Computed values

## clean (110) surface of tungsten, reaction Mo(MeCp)(CO)2(NO) → O* + C8H7MoNO2* (Mo(MeCp)(CO)2(NO) = dicarbonyl(methylcyclopentadienyl)(nitrosyl)molybdenum) at a full inhibitor layer of acetylacetone (enol) (bound by Hacac → C5H7O2* + ½ H2; 2.7 per nm²), 1.48 nm² surface unit cell, gas-phase pressure of 10 Pa
transition-state theory on r2SCAN+rVV10 results
remark: not checked against measurements; a spectator ligand has slipped on or left its metal; from a constrained structure, not a true saddle; the top may be a constrained point on the way into the layer; with estimated vibrations
log10 of the rate constant of the reverse reaction in s⁻¹ at 250 °C: -5.6